Within r2SCAN+rVV10, orthorhombic HgBa₂S₅ [Pnma] is found to have a ΔH_f of -1.38 eV atom⁻¹.
monoclinic Co₂Zr₂Ge [C2/c] was studied in r²SCAN, where its ΔH_f equals -0.43 eV atom⁻¹.
Within r²SCAN, tetragonal CmIr₃P [I4mm] is found to have a ΔH_f of -0.81 eV atom⁻¹.
Within r2SCAN+rVV10, monoclinic CdCaRb₂Br₆ [P2₁/c] is found to have a ΔH_f of -1.82 eV atom⁻¹.
orthorhombic Ag₁₇Mg₅₄ [Immm] was studied in r²SCAN, where its ΔH_f equals -0.13 eV atom⁻¹.
Within r2SCAN+rVV10, orthorhombic NpAgFrSe₃ [Cmcm] is found to have a ΔH_f of -1.33 eV atom⁻¹.
orthorhombic lanthanum ditelluride [Immm] was studied in r2SCAN+rVV10, where its ΔH_f equals -1.56 eV atom⁻¹.
monoclinic Tc₂La₃O₁₀ [C2/m] was studied in r²SCAN, where its ΔH_f equals -2.74 eV atom⁻¹.
Within r²SCAN, monoclinic SnIn₃Pt₂Ba₂ [Cm] is found to have a ΔH_f of -0.79 eV atom⁻¹.
tetragonal Y₅Si₂Bi [I4/mcm] was studied in r²SCAN, where its ΔH_f equals -0.80 eV atom⁻¹.
Within r²SCAN, monoclinic Cu₂RhCa₆ [P2₁/c] is found to have a ΔH_f of -0.11 eV atom⁻¹.
Within r²SCAN, hexagonal Ru₆MgAs₄ [P6̄m2] is found to have a ΔH_f of -0.26 eV atom⁻¹.